La2Pt3AuSi4 in P-4m2 | r2SCAN | average La Bader charge 1.62 e | average Pt Bader charge -1.65 e | average Au Bader charge -0.92 e | average Si Bader charge 0.66 e
vanadium(II) phosphate (V3(PO4)2) in P2_1/c | r2SCAN+U | theoretical band-gap energy 2.91 eV
Cs2NaVS4 in P21/m | r2SCAN+rVV10 | electron band mass 3.50 m₀
Yb2IrIn8 in P4/mmm | r2SCAN | width of the hyperbolic frequency range 0.00 eV | average interband dielectric loss factor ε″ over the 800–2500 nm band 55
Mg2Pt5Si in Pbam | r2SCAN | V_zz(Mg) 0.65 ×10²¹ V/m² | EFG asymmetry parameter η at the Mg site 0.39 | magnitude of the Mg quadrupole coupling constant 3.13 MHz | highest zero-field quadrupole resonance frequency of the Mg nuclei 0.912 MHz | V_zz(Si) 2.98 ×10²¹ V/m² | EFG asymmetry parameter η at the Si site 0.06
CrFeCoNi in Pm | r2SCAN | (ρλ)_max (worst transport axis) 17.9 ×10⁻¹⁶ Ω m² | transport spin polarisation 60 %
Sr2Pd3Sb2As in Immm, Mössbauer signal from 121Sb nuclei | r2SCAN | average Mössbauer isomer shift (IS) referenced to InSb 1.09 mm/s
Gd3MnB7 in Cmcm | r2SCAN | Gd 5d orbital occupancy per atom 2.2 | DOS-weighted average of E − E_F over occupied Gd 5d states -3.30 eV | Gd 4f orbital occupancy per atom 7.0 | DOS-weighted average of E − E_F over occupied Gd 4f states -4.45 eV | Mn 3d orbital occupancy per atom 5.6 | DOS-weighted average of E − E_F over occupied Mn 3d states -2.62 eV